Computed values

Within MACE-MPA-0 (machine-learned potential), rhombohedral LaNiAl<sub>4</sub>Ge<sub>2</sub> in R-3m (-1% biaxial strain in the (0001) plane) is found to have a volume of 19.6 Å³ per atom.
CsLu2F7 in Cmmm was studied in LDA (remark: doubtful: it includes the strain energy of another functional's geometry), where its formation energy equals -4.04 eV per atom.